Computed values

## amorphous Si<sub>28</sub>B<sub>6</sub>P<sub>4</sub>O<sub>75</sub> (BPSG, 3 B : 2 P : 14 Si), reaction B-O + HF → B-F + H-O of one molecule with one B-O bond, at one 1.35 Å bond picked for a low product, with the attacked B bonded to 3 O, and the leaving O to 1 B and 1 Si at an angle of 134° to the bond, with the molecule beside it, before it reacts
r2SCAN+rVV10 results
remark: the glass is a bond-switching model
leaving-group distance d(B–O_lg) at the attacked B: 1.35 Å
d(B–F) between the attacked atom and the F from the molecule: 2.96 Å
F–H distance (F from the molecule, H the transferred atom): 0.95 Å
internuclear distance r from the migrating H to the leaving-group O: 3.42 Å

## borosilicate glass with four B to 15 Si (modelled as Si30B8O72), reaction B-O + H2O → B-OH + H-O of one molecule with one B-O bond, at one 1.37 Å bond picked for a low product, with the attacked B bonded to 3 O, and the leaving O to 2 B at an angle of 130° to the bond, in the product
r2SCAN+rVV10 results
remark: the glass is a bond-switching model
leaving-group distance d(B–O_lg) at the attacked B: 3.86 Å
d(B–O) between the attacked atom and the O from the molecule: 1.36 Å
O–H distance (O from the molecule, H the transferred atom): 3.03 Å
internuclear distance r from the migrating H to the leaving-group O: 0.97 Å